First-principles data

Crystal & System & Functional & Remark & ¹⁷O quadrupole coupling constant (C_Q) [MHz] \\
\hline
InGaZnO$_4$ (amorphous, low density, 4.75 g/cm³) & O atom (bonded to 2 In, 1 Ga and 1 Zn; 3.13 Å from the defect) at an O vacancy (charge 0; the missing O was bonded to 3 In; nearest metals In at 1.7 Å, In at 1.9 Å, In at 2.0 Å, Zn at 3.1 Å and Zn at 3.4 Å) & HSE06 on r2SCAN geometries & such values missed their lab check; a learned potential made the glass; the sign means little, as η is near 1 & 2.03 \\